Simulation summary

In2ScB2N5 (space group R3m) was studied in r2SCAN, where its calculated band gap equals 1.18 eV.

calcium fluorosilicate (CaSiF6) (space group R-3) (+2% uniaxial strain along [0001], other dimensions held) was studied in LDA, where its calculated band gap equals 7.18 eV.

rhombohedral BiAlO3 (space group R3c) (+1% biaxial strain in the (11-20) plane, other dimensions held) was studied in DD-r2SCANH, where its calculated band gap equals 4.80 eV.

RbCdInI4Br2 (space group C2) (-0.75% biaxial strain in the (001) plane) was studied in DD-RSH-CAM, where its calculated band gap equals 4.06 eV.

Within r2SCAN, CuScSeTe (space group R3m) (-3% uniaxial strain along [11-20]) (remark: doubtful: the gap is so narrow that the bands may be crossed or inverted) is found to have a calculated band gap of 0.05 eV.

Within r2SCAN0, Al7PAs2Sb4 (space group R3m) (at 4 GPa) is found to have a calculated band gap of 1.95 eV.

Within PBEsol, Sc3Hf2TaCo6 (space group Cmmm) (on the lattice of Sc3Hf2TaIr6) is found to have a calculated band gap of 0.00 eV.

TaCo2Al3 (space group P4/mmm) was studied in MS0, where its calculated band gap equals 0.00 eV.

Within PBEsol+SOC, CaNi4Sb2 (space group R-3m) is found to have a calculated band gap of 0.00 eV.

Within HISS, Pd5Ag (space group C2/m) (+2% biaxial strain in the (001) plane, other dimensions held) is found to have a calculated band gap of 0.00 eV.

Gd2BiO2 (space group I4/mmm) (+1% biaxial strain in the (001) plane) was studied in HSE12s, where its calculated band gap equals 0.00 eV.

Within WC, Ti3Pt3Ge2Si (space group Imm2) is found to have a calculated band gap of 0.88 eV.